{"formula": "WO2Br2", "sg": "Pmma, #51", "case": "sheet, 2 ML", "xc": "rev-vdW-DF2", "conduction band minimum below the vacuum level [eV]": 6.26}
{"formula": "AgScBr4", "sg": "R-3m, #166", "case": "neutral bromine self-interstitial, 24-atom host supercell", "xc": "rVV10", "mean density of states in a window of roughly ±0.4 eV centred on EF [states/eV per atom]": 0.785}